We ran PBEsol on Sc2PbSnO6 (R3) (+3% biaxial strain in the (0001) plane) and found that its ΔE vs. the undeformed cell is 20.76 meV atom⁻¹ and its average of the two in-plane principal stresses (tension taken as positive) is 8.424 GPa.
When monoclinic LaAuSO2 (P2_1, #4) (under biaxial strain of -3.6% in the (001) plane, other dimensions fixed) is calculated with PBEsol, the ΔE vs. the undeformed cell is 18.72 meV atom⁻¹ and the average of the two in-plane principal stresses (tension taken as positive) is -4.511 GPa.
We ran PET-OMAD-S (machine-learned potential) on A15 Ti3Pt (+1% equibiaxial strain in (111)) and found that its ΔE vs. the undeformed cell is 2.522 meV atom⁻¹ and its average of the two in-plane principal stresses (tension taken as positive) is 2.591 GPa.
When orthorhombic GeSiO4 (Cmmm, #65) (under biaxial strain of +1.6% in the (010) plane, other dimensions fixed) is calculated with MACE-MPA-0 (machine-learned potential), the ΔE vs. the undeformed cell is 10.18 meV atom⁻¹ and the average of the two in-plane principal stresses (tension taken as positive) is 11.05 GPa.